Simulation summary

1. gas-phase reaction CoCp(CO) + Si(OH)3(Si(OH)3) → Co(Si(OH)3)2Cp(CO), second reactant: a molecular model of an oxygen vacancy, which is an Si-Si bond; surface modeled: silica: ωB97X-D3(BJ) (ωB97X-V for some structures) (remark: another of the model's groups binds in the highest saddle, which may lie too low) relative entropy of the step-1-of-2 transition state with respect to the separated reactants at 298 K and 1 bar, triplet pathway -206.9 J/(mol K), zero-point energy contribution to the TS enthalpy, step 1 of 2, triplet path, relative to isolated reactants 3.6 kJ mol⁻¹
2. gas-phase silylation Co(EtCp)2 + SiH4 → Co(EtCp)(SiH3) + EtCpH, EtCpH: 1-ethylcyclopentadiene: ωB97M-V//ωB97X-D3(BJ) Eckart tunneling factor at the highest transition state (100 °C, doublet path) 0.75, Eckart tunneling factor at the highest transition state (200 °C, doublet path) 0.77, Eckart tunneling factor at the highest transition state (300 °C, doublet path) 0.78, Eckart tunneling factor at the highest transition state (400 °C, doublet path) 0.80
3. V_O + H near the Si₄O₅N₂/Si(001) interface, a-Si₄O₅N₂ side of interface 1, d = 1.5 Å: HSE (remark: one site in one model; the passivant doesn't stay bonded at the defect; its rebonding leaves an atom further out short of a bond; this method missed its lab check) isotropic 29Si hyperfine parameter at the most spin-polarized atom in charge state 0 -200.2 MHz
4. hydroxylated monoclinic HfO₂(1̄11), with 2.3 terminal OH and 2.3 bridging OH per nm², reaction O-H* + GeBr4 → O-GeBr3* + HBr (first ligand exchange), A_cell = 1.31 nm²: HSE06-D3(BJ)//r2SCAN+rVV10 (remark: not checked against measurements; other bonds change too) binding energy of the reactant to the surface (negative if bound) -1.45 eV, energy of the separated products relative to the separated reactants -0.56 eV, energy change on going from infinitely separated reactants to surface-bound products, before any desorb -1.12 eV, gaseous product desorption energy 0.56 eV
5. W in No. 223, diffusion of interstitial Fe: r²SCAN QTAIM (Bader) net atomic charge of Fe at the saddle point -0.65 e, transition-state iron magnetic moment 0.76 Bohr magnetons, transition-state relaxation volume 15.1 Å^3, shortest Fe-W interatomic distance at the saddle point 2.06 Å
6. SiCl4 adsorbed on Si-terminated Mo3Si(110) precovered with 3.0 CO per nm², 1.35 nm² cell: optB88-vdW//rev-vdW-DF2 (remark: the same calculation in rev-vdW-DF2 missed its lab check on clean surfaces) E_ads (negative if bound) -0.60 eV, change in E_ads with respect to the pristine surface (positive = less strongly bound) -0.06 eV
7. a-InGaZnO (In:Ga:Zn = 1:3:6), Ga atom (neighbours O at 1.85, 1.93, 2.02 and 2.14 Å; H at 1.60 Å; nearest metal Zn at 2.77 Å; 1.6 Å from the defect) at an O vacancy with one H 3.7 Å away (charge -1; as H on metal; the missing O was bonded to 1 Ga and 3 Zn; the metals nearest to the vacant site are Ga at 1.3 Å, Ga at 1.7 Å, Zn at 2.3 Å, Zn at 3.3 Å and Zn at 3.4 Å): HSE06 on r2SCAN geometries (remark: such values missed their lab check; a learned potential made the glass; metals trap two of the electrons, and in HSE06 such forms are almost never as stable as charge +1; the sign means little, as η is near 1) ⁷¹Ga NMR quadrupolar coupling parameter C_Q 23.5 MHz, asymmetry parameter of the nuclear quadrupole interaction 0.98
8. α-cristobalite SiO2(101) with 4.9 single silanols per nm², loss peak (mostly the O-H stretch of hydrogen-bonded OH bonded to Si) in the infrared difference spectrum (after less before, reacting groups only, field normal to the surface, 20 cm-1 line width) of the step O-MoCl3(OH)* + H2O → O-MoCl2(OH)2* + HCl (earlier: MoCl5 binds at O-H and loses Cl as HCl, then H2O replaces the grafted group's Cl with OH, releasing HCl), 1.6 nm² cell: r2SCAN+rVV10 (remark: not checked against measurements; the product may have lower forms) IR intensity loss per cell (equivalent single line of the same peak height) 120 km/mol
9. ruthenium(0001) carrying a quarter monolayer of oxygen in hcp hollows, (2×2), band of the antisymmetric deformation of CH3 bonded to Ru (2 modes per cell) at the reacting site after the step Pt(MeCp)Me3 → Pt(MeCp)Me2* + Me*, 1.0 nm² per periodic cell: r2SCAN+rVV10 (remark: such values missed their lab check in r2SCAN+rVV10; the product may have lower forms) intensity-weighted harmonic frequency ΣI_iω_i/ΣI_i 1419 cm-1, harmonic frequency ω of the deuterated analog (D for H) 1031 cm-1
10. clean InAs(001)(2×4)-β2, reaction Zn(CH3)2(g) → ZnCH3* + CH3* (dissociative adsorption; ZnCH3 goes to the As atom and CH3 to the In atom) at a threefold atom at the trench's edge and the dimer atom that it bears (bare In and bare As), in-plane supercell area 2.96 nm²: r2SCAN+rVV10 ΔZPE‡ (transition state minus adsorbed state) 0.00 eV, ZPE(TS) − ZPE(separated reactants) 0.02 eV, zero-point vibrational energy (ZPVE) correction to the adsorption energy of the reactant before it reacts 0.02 eV, change in zero-point energy from the separated reactants to the product 0.04 eV
11. 4H-SiC in No. 186, Si-site vanadium next to a vacancy on the Si sublattice, 4H polytype, charge -2, spin 1/2, on the hexagonal site of Si and the quasi-cubic site of Si, about C1 symmetry, nucleus: C with 4 Si at 1.87 to 1.91 Å, 2.93 Å from the atom with the most spin: DD-PBE0 on HSE06 geometries (remark: the ground state is unsure) isotropic HFCC for ¹³C 11.8 MHz, dipolar part of the ¹³C hyperfine interaction, (A∥ − A_iso)/2 3.01 MHz, site spin magnetisation (Voronoi-cell integration) 0.028 electrons
12. wet-etch reaction in which HF in water breaks the Si-Si bond of silicon modeled as a SiF₃-SiH₂OH cluster, plus 3 explicit H2O, etchant conc. 1 M, proceeding associatively: r2SCAN-D4/SMD//B3LYP-D4 (remark: this method missed its lab check) Gibbs energy change ΔG for forming the prereaction complex from the separated reactants at 25 °C 17.2 kJ mol⁻¹, Gibbs energy of the first transition state relative to the separated reactants (Si-F forms, Si-O forms and H transfer, 25 °C) 46.8 kJ/mol, ΔG of the adduct intermediate with respect to the separate reactants at 25 °C 28.1 kJ mol⁻¹, ΔG‡ of TS2 for Si–Si scission with 3 H transfers at 25 °C, measured from the separated reactants 88.6 kJ mol⁻¹, ΔGPC relative to isolated reactants (T = 25 °C) -126.9 kJ mol⁻¹
13. Br/Al(111) at a coverage of 3.6 atoms/nm², recoil ejection of AlBr from the surface, AlBr recoiling as a unit along the outward normal, bound to the surface by 6 Al–Al bonds, its Al initially 2.35 Å below the uppermost atom, 0.83 nm² supercell at 0 K: r2SCAN molecular dynamics (remark: this method missed its lab check on differences between elements' cohesive energies; the threshold for a recoil of one of its atoms alone could be quite different) minimum recoil energy for ejection 2.82 eV, recoil threshold energy normalised by the frozen-atom removal energy 1.16
14. O DB (two Hf backbonds) + H near the a-HfO₂/ML-WS₂ interface, a-HfO₂ side of interface 2, d = 1.2 Å: HISS (remark: one site in one model; a lower structure may be missing; not checked against measurements) Eb(H) at constant q = 0 (vs. free H atom, Eb > 0 means bound) 5.23 eV, Eb (>0 bound, free H atom reference) at midgap EF in ML WS₂ 3.98 eV, passivation energy relative to a free H atom (positive for binding), EF at the conduction-band edge of monolayer WS₂ 2.90 eV
15. C in No. 227, C self-interstitial (Cᵢ), μ_tot(q = -1) = 1 μB, μ_tot(q = -2) = 0 μB, q = -2 in a metastable atomic configuration: HSE (remark: one charge would lose its carrier to a band; from an extrapolated curve; such barriers missed their lab check, and real ones can be far lower) classical electron capture barrier at charge -1 from the configuration coordinate diagram 0.12 eV
16. a-InZnO (In:Zn = 1:2), O atom (bonded to 1 In and 3 Zn; 3.96 Å from the defect) at interstitial H (charge -1; as a hydroxyl; nearest metals Zn at 2.3 Å, Zn at 2.4 Å, In at 2.8 Å, Zn at 3.0 Å and In at 3.0 Å): r²SCAN (remark: such values missed their lab check; a learned potential made the glass; it may ionize in a larger cell; metals trap two of the electrons, and in HSE06 such forms are almost never as stable as charge +1) NQCC C_Q for ¹⁷O -1.33 MHz, asymmetry parameter of the nuclear quadrupole interaction 0.47